We ran r²SCAN on the (10-12) surface of Ga5Al(BO3)6 in P-3 and found that its surface energy is 1.14 J/m².

When the (010) face of ScMgHf14C8N8 in No. 6 is calculated with r²SCAN, the surface energy is 1.65 J/m².

We ran r2SCAN+rVV10 on the (2-10) face of SiC2H4F4 in No. 2 (remark: perhaps lowered by a distortion) and found that its surface energy is 0.07 J/m².

When the (023) surface of LaSc2S4 in Cmcm is calculated with r²SCAN, the surface energy is 0.74 J/m².

When the (221) face of cobalt arsenic sulfide (CoAsS) in No. 198 (NM calculation) is calculated with r²SCAN (remark: may be polar), the surface energy is 1.54 J/m².

When the (210) face of antiperovskite Sc3InN is calculated with r²SCAN, the surface energy is 1.85 J/m².

We ran r²SCAN on the (001) surface of SrYMgTaO6 in P21 and found that its surface energy is 1.35 J/m².

When the (201) surface of Ta2WB2 in P4/mbm is calculated with r²SCAN, the surface energy is 3.39 J/m².

When the (100) face of Cu3Ga2W2O12 (copper gallium tungsten oxide) in No. 201 is calculated with r2SCAN+U, the surface energy is 1.17 J/m².

When the (13-1) face of copper germanium telluride (Cu2GeTe3) in No. 9 is calculated with r2SCAN+rVV10, the surface energy is 0.47 J/m².

We ran r2SCAN+rVV10 on the (111) surface of As2S9 in I213 (remark: may be polar) and found that its surface energy is 0.12 J/m².

When the (103) face of inverse spinel copper(II) gallate in No. 74 is calculated with r2SCAN+U+rVV10, the surface energy is 1.64 J/m².

We ran r2SCAN+rVV10 on the (310) face of Cd2Be3Se4S in No. 36 and found that its surface energy is 0.55 J/m².

We ran r²SCAN on the (100) face of intermetallic MgPd4 in No. 198 and found that its surface energy is 1.54 J/m².

When the (001) surface of CsLi2Au4 in P4/mmm is calculated with GGA-PBEsol, the surface energy is 0.23 J/m².

When the (130) surface of SiBrCl in Cmcm is calculated with r2SCAN+rVV10, the surface energy is 0.06 J/m².

When the (10-12) face of intermetallic ThCo in No. 194 (NM calculation) is calculated with r2SCAN+rVV10, the surface energy is 1.67 J/m².

We ran r²SCAN on the (10-10) face of intermetallic FeGa in No. 166 and found that its surface energy is 1.57 J/m².

We ran r²SCAN on the (10-1) surface of Y2GeO5 in C2/c and found that its surface energy is 1.01 J/m².

We ran r2SCAN+rVV10 on the (20-1) surface of Na3SbO in Cm (remark: may be polar) and found that its surface energy is 0.44 J/m².

We ran r²SCAN on the (100) face of Ca3HfSnO7 (calcium hafnium tin oxide) in No. 26 and found that its surface energy is 0.97 J/m².

When the (112) face of Mg7NiO8 (magnesium nickel oxide) in No. 123 is calculated with r2SCAN+U, the surface energy is 3.18 J/m².

When the (10-10) face of LuInZr2N2 (lutetium indium zirconium nitride) in No. 194 is calculated with r²SCAN, the surface energy is 1.46 J/m².

We ran r²SCAN on the (103) face of alpha-PdSn2 and found that its surface energy is 0.67 J/m².

We ran r²SCAN on the (01-1) surface of K5NaLiAl3Ge2O12 in P1 (remark: perhaps lowered by a distortion) and found that its surface energy is 0.91 J/m².

We ran r²SCAN on the (01-1) face of MgTiGe3O9 in No. 2 and found that its surface energy is 1.25 J/m².

We ran r²SCAN on the (11-20) face of CrSi2N4 in No. 160 and found that its surface energy is 2.95 J/m².

We ran r²SCAN on the (10-10) surface of Pd8InB in P-31m and found that its surface energy is 1.60 J/m².

We ran r²SCAN on the (20-21) surface of Mo2GeC in P63/mmc and found that its surface energy is 1.48 J/m².

When the (021) face of ScHf3N (scandium hafnium nitride) in No. 31 is calculated with r²SCAN, the surface energy is 1.89 J/m².

We ran r²SCAN on the (110) face of BaLaCuTiO6 in No. 123 and found that its surface energy is 1.35 J/m².

When the (4-3-11) face of intermetallic Nb6Tc7Al in No. 148 is calculated with r²SCAN, the surface energy is 3.10 J/m².